Formula  Space group  Method  min. optical phonon freq. at Γ (imag. as negative) [cm⁻¹]
CsNaCdSe2 (cesium sodium cadmium selenide)  #119  PET-OMat-S (machine-learned potential)  33.69